Simulation summary

hexagonal wurtzite AlN containing indium on 8.33% of cation sites, arranged as whole columns along [0001], Al44In4N48 cell at zero stress, uniform ferroelectric switching through the h-BN-like structure; DFT-PBEsol (remark: the same calculation in r2SCAN+rVV10 missed its lab check; real films switch at far lower fields); intrinsic coercive field from the path's steepest slope (forward) 31.9 MV/cm; intrinsic coercive field from the path's steepest slope (backward) 32.2 MV/cm
amorphous InGaZnO4 quenched at 270 K/ps, Ga atom (bonded to 4 O at 1.84 to 1.91 Å), quenched structure 3, no defects; LAK on r2SCAN geometries (remark: such values missed their lab check; a learned potential made the glass); quadrupole coupling C_Q of ⁷¹Ga 13.3 MHz
C(0001) (graphite), one impact of a neutral 56 eV Ar atom, incident along the normal, aimed at a point 0.1 Å from the middle of the widest gap between the top atoms, on a line that passes 1.32 Å from C at the top and 1.36 Å from C at the top, slab at 0 K; r2SCAN molecular dynamics (remark: the total energy wasn't well conserved; one trajectory, not a mean); greatest recoil energy of any of the slab's C atoms 6.98 eV
Mo5Si3 (I4/mcm), (101) surface, outer planes as cut: Si/Mo/MoSi/Mo at depths of 0.0/0.3/0.4/0.5 Å, axes: 9.7 × 9.7 × 4.9 Å; rev-vdW-DF2 (remark: not checked against measurements); surface energy (at mid-range chemical potentials) 2.6 J/m2; surface energy (Si-poor limit) 2.6 J/m2; surface energy (Si-rich limit) 2.5 J/m2
pristine Cu(111), reaction C4H9S* + NH3 → BuSH + NH2* at a full inhibitor layer of butanethiol (bound by BuSH → C4H9S* + ½ H2; 6.1 per nm²), in-plane cell area 1.48 nm², pressure of the gas 10 Pa; transition-state theory on r2SCAN+rVV10 (remark: this method missed its lab check on layers' densities and losses); Arrhenius activation energy of desorption of the gaseous product (250 °C) 0.80 eV; log10 of the prefactor of desorption of the gaseous product in s⁻¹ (250 °C) 18.2; log10 of the rate constant of desorption of the gaseous product in s⁻¹ (250 °C) 10.5
amorphous SiO2 with 4.1 OH/nm², bis(acetylacetonato)dicarbonylruthenium adsorbed on a full inhibitor layer of acetic acid (bound by AcOH + OH* → C2H3O2* + H2O; 3.4 per nm²), less one molecule per cell,, cell footprint 1.45 nm²; transition-state theory on ωB97M-V//r2SCAN+rVV10 (remark: not checked against measurements; one patch of a glass that a learned potential made; the slab has a lower form; with estimated vibrations); Arrhenius activation energy of molecular desorption (250 °C) 0.95 eV; log10 of the rate constant of molecular desorption in s⁻¹ (150 °C) 7.3; log10 of the rate constant of molecular desorption in s⁻¹ (250 °C) 9.5; log10 of the rate constant of molecular desorption in s⁻¹ (350 °C) 11.0
initially clean InP(110) with 4.1 adsorbed HCl molecules per nm², reaction HCl(g) → HCl(surface, split or whole), simulation cell with a 1.47 nm² cross-section parallel to the surface; HSE06//r2SCAN+rVV10 (remark: r2SCAN+rVV10 missed its lab check on metals); mean reaction energy (from zero up to this coverage) -1.47 eV; mean reaction energy (from 2.0 per nm² up to this coverage) -1.52 eV
amorphous InZnO_x (In/Zn = 1/1), In atom (neighbours O at 2.16, 2.20, 2.22, 2.23 and 2.23 Å; H at 1.90 Å; nearest metal In at 3.19 Å; 1.9 Å from the defect) at an O vacancy holding two H (charge 0; as two H on metals; the missing O was bonded to 4 In; nearest metals In at 2.1 Å, In at 2.1 Å, In at 2.3 Å, In at 2.5 Å and In at 3.5 Å); LAK on r2SCAN geometries (remark: such values missed their lab check, which had only other elements; a learned potential made the glass; includes a lasting rearrangement of the glass); quadrupole coupling C_Q of ¹¹⁵In 101 MHz; field-gradient asymmetry η 0.43